Within HSE06, Pt2CuAl (I4/mmm) is found to have an elastic stiffness constant C13 of 178.8 GPa, an elastic stiffness constant C33 of 256.0 GPa, an elastic stiffness constant C44 of 102.1 GPa, a Poisson's ratio (Voigt–Reuss–Hill average) of 0.330, a longitudinal wave speed cL in a polycrystal of 4.679 km s⁻¹ and a transverse acoustic velocity vT in polycrystalline form of 2.357 km s⁻¹.

Within HSE06, IrPt2Pd (P4/mmm) is found to have an elastic stiffness constant C13 of 234.4 GPa, an elastic stiffness constant C33 of 324.2 GPa, an elastic stiffness constant C44 of 108.4 GPa, a Poisson's ratio (Voigt–Reuss–Hill average) of 0.359, a longitudinal wave speed cL in a polycrystal of 4.394 km s⁻¹ and a transverse acoustic velocity vT in polycrystalline form of 2.063 km s⁻¹.

Within BEEF-vdW, ScRh2Ni (P4/mmm) is found to have an elastic stiffness constant C13 of 140.6 GPa, an elastic stiffness constant C33 of 211.2 GPa, an elastic stiffness constant C44 of 98.57 GPa, a Poisson's ratio (Voigt–Reuss–Hill average) of 0.308, a longitudinal wave speed cL in a polycrystal of 5.427 km s⁻¹ and a transverse acoustic velocity vT in polycrystalline form of 2.856 km s⁻¹.

HfZrMoRh (P4mm) was studied in PBEsol, where its elastic stiffness constant C13 equals 122.1 GPa, its elastic stiffness constant C33 equals 285.3 GPa, its elastic stiffness constant C44 equals 60.33 GPa, its Poisson's ratio (Voigt–Reuss–Hill average) equals 0.358, its longitudinal wave speed cL in a polycrystal equals 4.764 km s⁻¹ and its transverse acoustic velocity vT in polycrystalline form equals 2.240 km s⁻¹.